First-principles data

crystal; system; functional; remark; result
oxidation of the Ge–Si bond in the SiGe cluster model Ge(SiH3)(OH)2-SiH3 by H2SO5 in aqueous solution; 3 further explicit waters, etchant at 1 mol/L, its parts already together, multistep oxidation; ωB97M-V/C-PCM//B3LYP-D4; "this method missed its lab check; the change with temperature is unreliable; a lower path may exist; ωB97M-V's barriers for Ge and SiGe are far above those from measured etch rates"; "log10 k (Eyring, per bond, k in s⁻¹, 80 °C, 1 M preassociated etchant) -2.5; log10 k (Eyring, per bond, k in s⁻¹, 130 °C, 1 M preassociated etchant) -1.8"
rutile TiO2 with 1 Ti replaced by Al and 1 interstitial hydrogen in a supercell of 16 formula units; lowest arrangement found, stress-free, space group P1; DFT-PBEsol; "not checked against measurements; the rutile cell can't hold a distortion that may lower it"; "lowest non-acoustic phonon frequency at the gamma point (49-atom cell, LO-TO splitting omitted) 53 cm^-1; highest optic-mode wavenumber at the Brillouin-zone centre (cell of 49 atoms, LO–TO splitting omitted) 3299 cm^-1"